Simulation summary

- MFS-SiO2 (375 K, 8 bar): PBE-D3(BJ) energy relative to the quartz analog 10.4 kJ/mol per T